Lu$_{2}$S$_{3}$O$_{12}$ (R$\bar{3}$c, No. 167) was studied in r²SCAN, where its formation energy from the elements equals -2.29 eV per atom.

RbMoS$_{2}$O$_{8}$ (P$\bar{3}$, No. 147) (300 K) was studied in r2SCAN+U, where its 50% thermal conductivity accumulation frequency at 100 nm grain size equals 56 cm⁻¹ and its 90% thermal conductivity accumulation frequency at 100 nm grain size equals 313 cm⁻¹.

Within r2SCAN + spin-orbit coupling, free holes in BaMg$_{2}$As$_{2}$O$_{8}$ (R$\bar{3}$, No. 148) is found to have a peak relaxation-time-normalized power factor at 300 K of 14 ×10¹⁰ W/(m K² s), a peak relaxation-time-normalized power factor at 600 K of 23 ×10¹⁰ W/(m K² s) and a peak relaxation-time-normalized power factor at 900 K of 23 ×10¹⁰ W/(m K² s).

Within r2SCAN+rVV10, BaCaZnBi$_{2}$ intermetallic (Cmc2$_{1}$, No. 36) is found to have a polar well depth ΔE per atom (upper bound) of 35.4 meV atom⁻¹ and an energy of the nonpolar reference structure relative to the polar phase of 35.4 meV atom⁻¹.